rev-vdW-DF2 predicts that the band of the bend of OH bonded to Mo (one mode per cell) at the reacting site after the step O-MoCl4* + H2O + H2O → O-MoCl3(OH)* + HCl + H2O (earlier: MoCl5 binds at O-H and loses Cl as HCl) on α-cristobalite SiO2(101) with 4.9 single silanols per nm² (1.6 nm² cell) (remark: such values missed their lab check in r2SCAN+rVV10; the product may have lower forms) has a harmonic normal-mode frequency of 818 cm⁻¹.
r²SCAN+rVV10 predicts that the band of the bend of SiH bonded to three Si (2 modes per cell) at the reacting site after the step H2Se(g) → SeH* + H* (at the two atoms of one dimer (bare Si and bare Si)) on otherwise Cl-covered Si(001)-2×1 (2.4 nm² cell) (remark: the product may have lower forms) has a harmonic band position averaged over modes with intensities as weights of 612 cm⁻¹ and a ν̃_harm with H replaced by ²H of 457 cm⁻¹.
rev-vdW-DF2 gives the band of the O-H stretch of OH bonded to Hf (one mode per cell) at the reacting site before the step OH* + EtSH → SEt* + H2O on HfO₂(1̄11) (monoclinic, hydroxylated, terminal OH 2.3/nm², bridging OH 2.3/nm²) (1.3 nm² cell) (remark: such values missed their lab check in r2SCAN+rVV10) a harmonic normal-mode frequency of 3684 cm⁻¹.
PBEsol predicts that the band of the symmetric C-H stretch of CH3 bonded to Si (3 modes per cell) at the reacting site after the step O-H* + SiMe3Cl → O-SiMe3* + HCl on hydroxylated α-Al2O3(0001), with 15.3 bridging OH per nm² (1.4 nm² cell) (remark: such values missed their lab check in r2SCAN+rVV10; the product may have lower forms) has a harmonic band position averaged over modes with intensities as weights of 2938 cm⁻¹.
PBEsol predicts that the band of the symmetric N-H stretch of NH2 bonded to Si (2 modes per cell) at the reacting site after the step N-MoF5* + NH3 → N-MoF4(NH2)* + HF (earlier: MoF6 binds at N-H and loses F as HF; one surface proton had also moved) on β-Si₃N₄(0001) (NH₂: 6.0 nm⁻², NH: 6.0 nm⁻²) (1.5 nm² cell) (remark: such values missed their lab check in r2SCAN+rVV10; the product may have lower forms) has a harmonic band position averaged over modes with intensities as weights of 3401 cm⁻¹.
HSE06 at r²SCAN's lattice predicts that La on Zr's site next to interstitial H in monoclinic ZrO2 (P21/c) (charge 0, C1 symmetry, local vibrational mode: the highest of 2, mainly a stretch of O-H) (remark: the structure may be metastable in r2SCAN; rough, as the stretch pulls hard on its neighbours) has a mode frequency (harmonic) of 3517 cm⁻¹.